Computed values

Formula, System, Method, Remark, Interatomic Ru-Cl distance in the activated complex (bond made by the reaction) [Å], "Ru-Cl distance at the transition state, a bond that the reaction breaks, shorter of two [Å]", "Ru-Cl distance at the transition state, a bond that the reaction breaks, longer of two [Å]", Al-Cl separation at the saddle point (bond broken in the reaction) [Å], Lower bound on the imaginary-mode wavenumber of the transition state [1/cm]
RuAl(110) at a terrace Cl density of 6.0 per nm², "etch step *RuCl3 + *Cl → RuCl4(g) (the Ru is an adatom, and takes Cl from the terrace), in-plane supercell area: 1.00 nm2", r²SCAN+rVV10, r2SCAN+rVV10's magnetism here may be an artefact; the saddle may be that of another motion, 3.29, 2.66, 2.66, 2.55, 78